DFT results

Q: What does Stillinger-Weber (force field) give for tetragonal Hg4CdSe2Te3 (space group I-4m2)?
A: The volume is 31.5 Å³ per atom.

Task: estimate the SCAN+rVV10 result for rhombohedral YbNaO2 (space group R-3m) (remark: doubtful).
Answer: hole mass (harmonic mean over directions) 0.949 m_e

Task: estimate the MACE-MPA-0 (machine-learned potential) result for orthorhombic Bi2Pb2S7 (space group Imma).
Answer: bulk modulus 53 GPa

Task: estimate the r2SCAN+rVV10 result for triclinic C18H4F4N4S4 (space group P-1) (at 1.5 GPa).
Answer: hole mass (harmonic mean over directions) 1.395 m_e